Q: What does r2SCAN give for Hf3TiAl2C2 [P-3m1] (+1.5% biaxial strain in the (0001) plane, other dimensions held)?
A: The avg. NN distance r<sub>NN</sub> is 2.419 Å, the smallest first-neighbour distance of titanium is 2.180 Å and the distance from titanium to the furthest atom in its first coordination sphere is 2.180 Å.

Task: estimate the MACE-MPA-0 (machine-learned potential) result for Li<sub>2</sub>TaNbO<sub>6</sub> [#146] (uniaxially strained by -4.5% along [11-20], zero transverse strain).
Answer: E<sub>strain</sub> 15.17 meV per atom and stress along the uniaxial loading direction (positive for tension) -10.34 GPa